Simulation summary

Na2PdP [Cmcm]
functional: r²SCAN
average QTAIM charge of Na: 0.81 e
average QTAIM charge of Pd: -0.53 e
average QTAIM charge of P: -1.09 e

Na3Pb2NpS6 [C2/m]
functional: r²SCAN
average QTAIM charge of Na: 0.87 e
average QTAIM charge of Pb: 1.07 e
average QTAIM charge of Np: 2.05 e
average QTAIM charge of S: -1.13 e

Mg8Ga3Ge2 [Cmmm]
functional: r²SCAN
average QTAIM charge of Mg: 1.52 e
average QTAIM charge of Ga: -2.09 e
average QTAIM charge of Ge: -2.93 e

chalcopyrite copper indium sulfide [I-42d]
functional: r²SCAN
average QTAIM charge of Cu: 0.53 e
average QTAIM charge of In: 1.30 e
average QTAIM charge of S: -0.92 e

kyawthuite (bismuth antimonate) [C2/c]
functional: r²SCAN
average QTAIM charge of Bi: 2.01 e
average QTAIM charge of Sb: 3.11 e
average QTAIM charge of O: -1.28 e

YSc2Ni9 [R-3m]
functional: r²SCAN
average QTAIM charge of Y: 1.68 e
average QTAIM charge of Sc: 1.54 e
average QTAIM charge of Ni: -0.53 e

SrYIn [Pnma]
functional: r²SCAN
average QTAIM charge of Sr: 1.27 e
average QTAIM charge of Y: 1.35 e
average QTAIM charge of In: -2.62 e

LaSn [Cmmm]
functional: r²SCAN
average QTAIM charge of La: 1.17 e
average QTAIM charge of Sn: -1.17 e

LaAgO3 [R-3c]
functional: r²SCAN
average QTAIM charge of Ag: 1.19 e
average QTAIM charge of La: 2.17 e
average QTAIM charge of O: -1.12 e

C16H12Mn3N2O16 [P-1]
functional: r2SCAN+rVV10
average QTAIM charge of N: -1.35 e
average QTAIM charge of H: 0.47 e
average QTAIM charge of Mn: 1.62 e
average QTAIM charge of C: 0.79 e
average QTAIM charge of O: -1.28 e

SrLa7 [Fm-3m]
functional: r²SCAN
average QTAIM charge of Sr: 0.90 e
average QTAIM charge of La: -0.13 e

Rb3Ac2BiSe6 [C2/m]
functional: r2SCAN+rVV10
average QTAIM charge of Rb: 0.79 e
average QTAIM charge of Bi: 1.20 e
average QTAIM charge of Ac: 2.00 e
average QTAIM charge of Se: -1.26 e

ScFe2C2 [Fddd]
functional: r²SCAN
average QTAIM charge of Sc: 1.65 e
average QTAIM charge of Fe: 0.49 e
average QTAIM charge of C: -1.32 e

CaMgPtIn [Cmc2_1]
functional: r²SCAN
average QTAIM charge of Ca: 1.37 e
average QTAIM charge of Mg: 1.43 e
average QTAIM charge of Pt: -2.29 e
average QTAIM charge of In: -0.52 e

CaLaN [P3m1]
functional: r2SCAN+rVV10
average QTAIM charge of Ca: 1.24 e
average QTAIM charge of La: 0.69 e
average QTAIM charge of N: -1.92 e

ZrIrGe [Pnma]
functional: r²SCAN
average QTAIM charge of Zr: 1.67 e
average QTAIM charge of Ir: -1.36 e
average QTAIM charge of Ge: -0.31 e